Relaxed structures from a DFT study of the recoil ejection of ZnCl2 from the surface of a rearranged form of amorphous InGaZnO4 with OH, then modified (added HCl: 6.9 per nm²)

They can include metastable forms, forms that only their symmetry keeps from distorting, and reference structures, such as a clean host or a free molecule. Many lattices were held, and may come from another functional. Learned potentials proposed many of the starting structures, and made any amorphous part.

A slab (8 Cl, 12 Ga, 22 H, 12 In, 55 O and 12 Zn atoms), relaxed in r2SCAN with the first 49 atoms held:
121
Lattice="10.829 0 0 0.3179 10.7511 0 0 0 29.7" pbc="T T F"
H 6.159 1.301 2.038
H 9.985 6.903 2
O 6.706 1.677 2.732
H 1.831 8.44 2.737
O 10.09 6.826 2.95
O 8.868 9.608 3.05
H 6.772 5.285 3.134
O 2.513 8.651 3.381
H 3.297 10.146 3.561
Zn 3.717 7.121 3.902
Zn 6.086 3.032 4.03
O 6.423 4.947 3.963
O 2.601 5.678 4.016
In 7.698 0.346 4.124
Zn 0.766 6.134 4.088
Ga 9.493 8.29 4.071
O 3.888 10.652 4.162
O 5.386 7.717 4.442
O 4.489 2.702 5.114
O 0.259 7.92 5.051
O 1.716 3.176 5.243
Zn 1.709 9.127 5.236
Ga 4.83 9.322 5.173
O 7.258 2.042 5.269
In 2.622 1.39 5.402
H 9.552 5.044 5.396
O 10.501 5.272 5.447
O 6.345 10.305 5.376
O 8.415 7.617 5.45
In 3.377 4.463 5.578
In 6.727 6.307 5.645
O 9.246 10.389 5.787
O 0.994 0.127 5.881
O 3.435 8.629 6.243
In 5.629 1.426 6.6
O 8.09 4.944 6.619
O 4.987 5.459 6.582
Ga 10.218 0.599 6.681
O 9.913 2.411 6.734
Zn 8.079 2.971 6.749
In 10.23 7.105 6.838
In 7.68 9.351 6.783
In 0.573 3.853 6.89
O 3.678 0.929 7.12
O 2.184 5.177 7.183
Zn 4.381 7.154 7.381
O 6.287 7.765 7.385
O 6.467 2.804 7.964
Zn 2.419 8.977 7.968
O 0.569 8.505 7.816
O 6.571 0.104 8.048
Zn 5.749 4.622 8.216
O 10.42 5.424 8.213
O 1.479 2.348 8.282
O 8.778 8.285 8.39
O 9.885 0.329 8.531
Ga 2.823 1.154 8.709
Ga 8.761 4.903 8.829
O 3.231 7.309 8.913
Ga 10.25 9.308 9.032
H 6.195 9.807 9.047
O 7.102 5.716 9.178
Ga 7.16 7.566 9.215
In 2.244 5.266 9.28
O 2.441 10.335 9.327
In 7.271 1.517 9.444
O 8.82 3.016 9.371
O 4.168 4.44 9.375
In 10.706 2.121 9.579
H 3.704 7.503 9.756
O 6.101 9.098 9.762
O 4.088 1.596 10.044
O 1.038 3.826 10.557
Ga 4.645 3.294 10.688
H 0.998 7.331 10.738
O 10.975 8.937 10.673
O 7.993 0.115 10.809
O 9.128 5.115 10.801
O 1.274 6.39 10.809
H 3.709 1.119 10.896
O 6.442 2.957 10.869
O 7.831 7.868 11.166
Zn 1.803 10.186 11.196
Ga 7.097 9.563 11.311
O 0.247 1.173 11.404
H 10.386 8.86 11.445
Ga 7.917 3.865 11.498
Ga 10.841 5.21 11.523
Cl 4.615 6.915 11.688
O 2.838 0.785 12.001
Zn 9.27 0.73 12.19
O 3.569 3.582 12.162
In 1.651 2.565 12.343
O 8.744 2.591 12.573
O 7.284 5.189 12.668
O 10.034 6.606 12.715
Ga 8.172 6.839 12.651
O 2.086 8.968 12.72
H 3.309 0.426 12.768
H 9.492 3.038 13.027
H 4.069 3.745 12.997
O 0.161 4.013 13.029
Cl 6.002 10.352 12.991
Zn 3.317 7.632 13.342
H 6.616 5.031 13.365
H 1.377 9.17 13.352
H 10.492 6.969 13.487
Cl 9.931 9.884 13.654
H 0.411 4.458 13.856
Cl 2.055 6.024 14.512
Cl 7.558 7.555 14.605
H 5.207 8.702 14.613
Cl 5.208 4.051 14.707
Cl 2.005 2.301 14.846
O 4.347 8.335 14.879
Zn 3.149 4.2 15.624
H 4.531 7.719 15.661
H 5.674 6.188 16.508
O 4.997 6.791 16.846
H 4.337 6.215 17.285
Cl 2.967 4.539 17.756
